Calculated properties

With HSE06 hybrid DFT, we obtain for a neutral Sb-on-Al antisite (next to 2 P and 2 Sb) in Al4P3Sb [Amm2] (32-atom cell) (remark: doubtful) a net spin moment of the cell of 0.485 μB and a largest spin moment on one atom of 0.049 μB.

With DFT (PBEsol), we obtain for N5 Ta4(001) [I4/m] (6.4 Å film) a density of states within about 0.2 eV of the Fermi level of 0.332 states/eV per atom.

With DFT (PBE), we obtain for Cd1 Hg1 Se1 Te1(11-20) [P3m1] (6.7 Å film) an ionization energy of 5.43 eV.

With r2SCAN meta-GGA, we obtain for C1 P4 Zr4(100) [I4/mmm] (4.6 Å film) an electron affinity of 3.63 eV.